Calculated properties

ScAl3N4 in R3m / r2SCAN / shear modulus (Hill average) 62.03 GPa / Young's modulus (Hill average) 167.7 GPa / elastic constant C11 343.1 GPa / elastic constant C12 121.1 GPa / elastic constant C13 87.78 GPa
Cs2NiF4 in I4/mmm / HSE06 / shear modulus (Hill average) 15.40 GPa / Young's modulus (Hill average) 39.38 GPa / largest spin moment on one atom 1.788 μB / Poisson's ratio (Hill average) 0.279 / longitudinal speed of sound in a polycrystal 3.166 km/s / transverse speed of sound in a polycrystal 1.754 km/s
Cs2SH2Br4 in I4/mmm / PET-MAD-S 1.6 (machine-learned potential) / shear modulus (Hill average) 5.05 GPa / Young's modulus (Hill average) 12.81 GPa / elastic constant C11 13.07 GPa / elastic constant C12 6.54 GPa / elastic constant C13 6.32 GPa / elastic constant C33 19.69 GPa
SiTe3 in P4/mmm / MACE-MPA-0 (machine-learned potential) / shear modulus (Hill average) 15.06 GPa / Young's modulus (Hill average) 39.83 GPa / elastic constant C11 58.62 GPa / elastic constant C12 45.39 GPa / elastic constant C13 9.10 GPa / elastic constant C33 92.53 GPa
BeMn2Se2Te in P3m1 / PBEsol (remark: not the ground state) / shear modulus (Hill average) 17.07 GPa / Young's modulus (Hill average) 46.17 GPa / elastic constant C11 76.24 GPa / elastic constant C12 35.84 GPa / elastic constant C13 37.69 GPa / elastic constant C33 96.99 GPa
CrPd3Rh5 in Imm2 / SevenNet-l3i5 (machine-learned potential) / shear modulus (Hill average) 63.73 GPa / Young's modulus (Hill average) 173.5 GPa / Poisson's ratio (Hill average) 0.361 / longitudinal speed of sound in a polycrystal 5.103 km/s / transverse speed of sound in a polycrystal 2.377 km/s / elastic Debye temperature 326.9 K
TiCoNiAl in P4_222 / PET-OMat-S (machine-learned potential) / shear modulus (Hill average) 48.50 GPa / Young's modulus (Hill average) 131.9 GPa / highest zone-centre vibration of the computed cell 336.6 cm⁻¹ / energy relative to the F-43m order 89.66 meV/atom / Poisson's ratio (Hill average) 0.360
Sr4Bi2O in I4mm / PBEsol / shear modulus (Hill average) 25.17 GPa / Young's modulus (Hill average) 61.89 GPa / elastic constant C11 83.71 GPa / elastic constant C12 22.00 GPa / elastic constant C13 22.12 GPa